At the PBEsol level, a neutral vacant N site (VN) (site 3 of 4) in KCN$_{4}$HO$_{5}$ (Cc, #9) (supercell size: 24 atoms, reference: pure elements) shows a formation enthalpy of 2.11 eV.
At the optB88-vdW level, substitutional Nb on the Ti site (NbTi) (next to 9 Pd and 5 Ti) in Ti$_{3}$Pd$_{5}$ (P4/mmm, #123) (substitution level 1/12) shows a DOS near E$_{F}$ (about ±0.4 eV) of 0.803 states/eV per atom.
At the WC level, substitutional Al on the Ga site (AlGa) in Ga$_{2}$Te$_{5}$ (digallium pentatelluride) (I4/m, #87) (substitution level 1/16) (remark: doubtful: it includes the strain energy of another functional's geometry) shows a substitution energy E$_{sub}$ of -0.31 eV.
At the TASK level, Ga substituting for Co (site 2 of 2) in Co3Ni (I4/mmm) (1 in 24) shows a DOS near E$_{F}$ (about ±0.4 eV) of 0.818 states/eV per atom, a spin polarization P close to the Fermi level of -70.70 %, a net spin magnetic moment per cell of 48.03 μB and a highest spin magnetic moment among all atomic sites of 1.969 μB.
According to PBEsol, a neutral vacant In site (VIn) in Ca$_{5}$InSi$_{2}$ (Fmmm, #69) (32 atoms/cell) has a DOS near E$_{F}$ (about ±0.4 eV) of 0.576 states/eV per atom.
At the r²SCAN0 level, Pb$_{3}$Se$_{2}$S (Cmcm, #63) shows a calculated E$_{gap}$ of 1.03 eV.
At the r²SCAN+SOC level, substitutional Hf on the Y site (HfY) (site 3 of 3) in Mg$_{4}$Y$_{5}$Ag (P4/mmm, #123) (substitution level 1/20) (remark: doubtful: it includes the strain energy of another functional's geometry) shows a substitution energy E$_{sub}$ of 1.21 eV.
According to HSE06, Ca$_{3}$PdGa$_{3}$Ge$_{2}$ (P31m, #157) has a DOS near E$_{F}$ (about ±0.4 eV) of 0.256 states/eV per atom.
According to r2SCAN, the (11$\bar{2}$0) surface of Al (aluminum) (R$\bar{3}$m, #166) (11.4 Å thick layer) has a mean nearest-neighbour (NN) spacing of 2.752 Å, a film thickness (nucleus to nucleus) of 9.800 Å and a shortest interatomic distance d$_{min}$ of 2.702 Å.
At the MS-PBEl level, substitutional K on the Sr site (KSr) in BaSr$_{2}$O (Fd$\bar{3}$m, #227) (substitution level 1/16) (remark: doubtful: the moment doesn't fit the electron count, so bands are partly filled on this k-mesh) shows a net spin magnetic moment per cell of 7.75 μB and a highest spin magnetic moment among all atomic sites of 0.067 μB.
According to PBEsol+DMFT, a neutral Zn-on-Si antisite defect (ZnSi) in Ni$_{3}$ZnSi$_{2}$ (P6/mmm, #191) (36 atoms/cell) has a long-time d-shell moment in the paramagnet (maximum over sites) of 0.052 μB and a largest instantaneous d-shell magnetic moment of 0.955 μB.
At the PBEsol level, AgZn$_{2}$AlSe$_{4}$ (I$\bar{4}$2m, #121) shows an electron effective mass m* of 0.10 m_0.
At the HISS+SOC level, Pb$_{4}$SSe$_{3}$ (Pmm2, #25) shows a calculated largest E$_{g}$ near the Fermi energy of 0.215 eV and a calculated energy gap between occupied and unoccupied states of 0.215 eV.
According to PBEsol, Fe$_{5}$Sn$_{3}$ (Cmmm, #65) has a lattice parameter a of 6.172 Å, a lattice constant b of 8.530 Å, a cell length c of 4.311 Å, a calculated density of 9.296 g/cm3, a mean nearest-neighbour (NN) spacing of 2.579 Å and a Sn–neighbour distance averaged over the 12 closest atoms of 2.770 Å.
At the HSE06 level, Ba$_{2}$ZrMnO$_{6}$ (Fm$\bar{3}$m, #225) (remark: not the ground state) shows a VRH Poisson's ratio of 0.233, a polycrystalline longitudinal sound velocity of 7.032 km s⁻¹, a speed of sound (shear waves, polycrystal) of 4.148 km s⁻¹ and an elastic Debye temperature θ$_{D}$ of 581.6 K.
At the HSE06 level, a neutral Pt vacancy (site 1 of 3) in Sr2Pt4Ga3Sb (P-4m2) (30-atom cell) shows a DOS near E$_{F}$ (about ±0.4 eV) of 0.308 states/eV per atom.
At the HSE06 level, Mn4Ir2Rh4Pt2Al3Ga (Fmm2) (remark: doubtful: it includes the strain energy of another functional's geometry) shows an E$_{mix}$ (ref. Mn$_{2}$IrRh$_{2}$PtAl$_{2}$ and Mn$_{2}$IrRh$_{2}$PtGa$_{2}$, both P$\bar{4}$m2) of -0.522 meV/atom.
At the r2SCAN level, the (100) surface of Cu$_{2}$ZnAl$_{2}$ (Pmmn, #59) (4.1 Å thick layer) (remark: doubtful) shows a DOS near E$_{F}$ (about ±0.2 eV) of 0.430 states/eV per atom.
According to PBEsol, a 2D sheet of CrPS$_{3}$Te has a lattice parameter a of 7.479 Å, a lattice constant b of 11.69 Å and an out-of-plane distance between the outermost atoms of 3.556 Å.
At the r2SCAN level, a neutral vacant Mg site (VMg) (next to 3 Ge, 1 Ir, 4 Mg and 3 Pd) in Mg$_{4}$IrPdGe$_{2}$ (P$\bar{6}$m2, #187) (32 atoms/cell) shows a mean radial displacement of the defect's first coordination shell (positive outward) of -0.165 Å and a largest atomic shift in the host crystal of 0.559 Å.
At the r2SCAN level, the (110) surface of NiVO$_{4}$ (C2/c, #15) (9.0 Å thick layer) shows an ionization energy of 8.06 eV.
According to HSE06, the (110) surface of Ta3Mo4Cr (P4/mmm) (11.1 Å film) has a WF of 4.66 eV.
At the LDA level, the (100) surface of PuOs$_{2}$Si$_{2}$ (I4/mmm, #139) (6.1 Å thick layer) shows a DOS near E$_{F}$ (about ±0.2 eV) of 2.413 states/eV per atom, a spin polarization P close to the Fermi level of 73.97 % and a highest spin magnetic moment among all atomic sites of 4.986 μB.
According to HSE06, In$_{5}$GaN$_{3}$PAs$_{2}$ (Cm, #8) (remark: doubtful: it includes the strain energy of another functional's geometry) has a heat of formation of 0.00 eV/atom.
At the r²SCAN+SOC level, the (11-20) surface of BaVF6 (R-3) (3.7 Å film) shows a specific surface energy of 0.30 J/m².
According to r²SCAN+rVV10, PtNi3 (R-3m) has a net magnetic moment μ of 0.66 μ_B/atom. Experiment gives Ni0.75Pt0.25 (alloy) a saturation moment per atom of 0.44 μB.
At the PBEsol level, Ba2Sn2S5O (I4/mmm) (remark: doubtful: the cell and its end members may not have kept one structure) shows an E$_{mix}$ (ref. BaSnO$_{3}$ and BaSnS$_{3}$, both Pm$\bar{3}$m) of 32.41 meV/atom.
According to vdW-DF2, La3RhZn3Sn2 (P-62m) has a DOS near E$_{F}$ (about ±0.4 eV) of 0.463 states/eV per atom.
At the r2SCAN level, Zr$_{10}$MoW (P$\bar{1}$, #2) shows a calculated density of 7.545 g/cm3, a mean nearest-neighbour (NN) spacing of 2.880 Å, a lattice parameter a of 5.816 Å, a lattice constant b of 6.845 Å, a cell length c of 7.716 Å and a Mo–neighbour distance averaged over the 8 closest atoms of 2.855 Å.
At the r2SCAN level, a neutral Mo-on-Sn antisite defect (MoSn) (9-fold site) in MoSn$_{5}$ (I4/mcm, #140) (24 atoms/cell) shows a DOS near E$_{F}$ (about ±0.4 eV) of 0.433 states/eV per atom.
According to PBEsol, a neutral Mg vacancy (next to 2 In and 10 Mg) in Mg14InBi (P-6m2) (48-atom cell, from the pure elements) has a formation enthalpy of 0.63 eV.
At the PBEsol level, the (10$\bar{1}$0) surface of Fe$_{3}$In (P6$_{3}$/mmc, #194) (9.3 Å thick layer) shows a WF of 4.50 eV.